Computed values

r2SCAN meta-GGA gives BaTi3Ga5 [Pmma] a calculated density of 5.84 g cm⁻³, an energy relative to competing phases of 61 meV/atom, an E_coh of 3.85 eV/atom and a DOS at the Fermi level of 0.60 per eV per atom.
r2SCAN meta-GGA predicts that EuTiCr3As5 [Pnma] has a heat of formation of -0.7 eV/atom.